Calculations on GeSiO4 in P3121 with r²SCAN yield a calculated energy band gap of 5.27 eV.
Calculations on alpha-CF4 in C2/c (scheme: MBD, parts: molecules) with the tool for HSE06 with many-body dispersion yield a HSE06 lattice energy without dispersion correction of -1.2 kJ mol⁻¹.
Calculations on the thulium tantalum boride TmTa5B12 in P6/mmm with isotropic Eliashberg theory in r2SCAN yield an isotropic Migdal–Eliashberg critical temperature of 2.4 K.
Calculations on Ta3Os in Pm-3n with r²SCAN yield a cell volume per atom of 17.0 Å3/atom.
Calculations on G-phase Al12Mn with r²SCAN yield a cell volume per atom of 15.9 Å3/atom.
Calculations on the mercury tantalum oxide HgTaO3 in I4_122 with r²SCAN yield a highest principal lattice thermal conductivity (LTC) at 300 K from an r2SCAN phonon BTE calculation of 2.54 W m⁻¹ K⁻¹.
Calculations on the lanthanum samarium copper oxide LaSmCu2O4 in R-3m with HSE06 yield a mass per unit volume of 5.76 g/cm3 and a decomposition energy ΔEd (compound minus competing phases) of 11 meV/atom.
Calculations on Au2P6Si3Sn2 in I-42m with r2SCAN+rVV10 yield a mass per unit volume of 5.69 g/cm3, an E_coh of 4.02 eV atom⁻¹ and a D(EF) of 0.039 per eV per atom.
Calculations on GaGe3O4Sc4 in P3m1 with r²SCAN yield a bulk modulus of 108 GPa.
With r²SCAN, we obtain for the (21-30) surface of TaMo2 in P-3m1 a work function of 4.35 eV.
Calculations on PbIn8O8 in Fm-3m with PBEsol yield a net spin moment of 0.00 μ_B/atom.
With r2SCAN, quasi-harmonic to first order, we obtain for MnAg4 in I4/m an average linear CTE at 300 K (r2SCAN) of 19.0 ppm/°C, a r2SCAN-calculated mean Grüneisen constant at 300 K of 2.36 and a (∂P/∂T)_V at 300 K (r2SCAN) of 5.64 MPa/K.